Cu3FeSi4 (R3), external pressure of 7.5 GPa by LDA → electronic DOS in a window of about ±0.2 eV centered on the Fermi energy 0.418 states/eV per atom
WMo5 (P4/mmm), uniaxial [001] strain of -2.4% by PBE → electronic DOS in a window of about ±0.2 eV centered on the Fermi energy 0.571 states/eV per atom
Ge4Si3C (Cm), under biaxial strain of -3.6% in the (001) plane, other dimensions fixed by r2SCAN → electronic DOS in a window of about ±0.2 eV centered on the Fermi energy 0.079 states/eV per atom, mean in-plane normal stress in the tension-positive convention -9.656 GPa
D019 yttrium trialuminide (P6_3/mmc), (0001) biaxial strain, ε = -1.2% by LDA → electronic DOS in a window of about ±0.2 eV centered on the Fermi energy 0.395 states/eV per atom, mean in-plane normal stress in the tension-positive convention -2.015 GPa
NaHgBr2 (R-3m) by r2SCAN → electronic DOS in a window of about ±0.2 eV centered on the Fermi energy 0.993 states/eV per atom, mean Fermi velocity ⟨vF⟩ 1.789 10⁵ m/s
cubic CaRuO3 (Pm-3m) by PBEsol (remark: not the ground state) → electronic DOS in a window of about ±0.2 eV centered on the Fermi energy 0.517 states/eV per atom, spin polarisation in the vicinity of the Fermi level 6.57 %, highest spin moment of any atom 1.150 μB
purple plague (AuAl2) (Fm-3m), in the unit cell of AuGa2 by optB88-vdW → electronic DOS in a window of about ±0.2 eV centered on the Fermi energy 0.324 states/eV per atom, mean Fermi velocity ⟨vF⟩ 10.79 10⁵ m/s, GH 33.32 GPa, E_Hill 85.66 GPa, elastic stiffness coefficient c11 97.08 GPa, elastic stiffness coefficient c12 51.35 GPa
MgAuN (F-43m) by LAK → electronic DOS in a window of about ±0.2 eV centered on the Fermi energy 0.227 states/eV per atom, mean Fermi velocity ⟨vF⟩ 2.908 10⁵ m/s
NiCdSb3 (I4mm), on the lattice of PtCdSb3 by rVV10 (remark: doubtful) → electronic DOS in a window of about ±0.2 eV centered on the Fermi energy 0.587 states/eV per atom
Mn2FeNi3 (Pmmm), shear strain of +6.75% between the [010] and [100] directions by LAK → electronic DOS in a window of about ±0.2 eV centered on the Fermi energy 0.474 states/eV per atom, spin polarisation in the vicinity of the Fermi level -50.71 %, highest spin moment of any atom 3.664 μB
TaV2MoO6 (R3), +1% uniaxial strain along [0001] by PBE → electronic DOS in a window of about ±0.2 eV centered on the Fermi energy 0.429 states/eV per atom, spin polarisation in the vicinity of the Fermi level 74.91 %, highest spin moment of any atom 1.466 μB, strain energy 0.590 meV per atom, uniaxial stress σ (positive in tension) 2.202 GPa
Mo2Ru2CAs3 (P3m1) by PBE → electronic DOS in a window of about ±0.2 eV centered on the Fermi energy 1.007 states/eV per atom
Ti2HgN2 (P4mm), external pressure of 5 GPa by PBEsol → electronic DOS in a window of about ±0.2 eV centered on the Fermi energy 0.430 states/eV per atom
rutile WO2 (P42/mnm) by PBE+rVV10L → electronic DOS in a window of about ±0.2 eV centered on the Fermi energy 0.263 states/eV per atom
NbWS2Se2, sheet, +1% uniaxial strain along a shortest lattice vector by LDA → electronic DOS in a window of about ±0.2 eV centered on the Fermi energy 0.521 states/eV per atom
Co2NiAg (P3m1) by PBEsol → electronic DOS in a window of about ±0.2 eV centered on the Fermi energy 1.077 states/eV per atom, spin polarisation in the vicinity of the Fermi level -69.40 %, highest spin moment of any atom 1.674 μB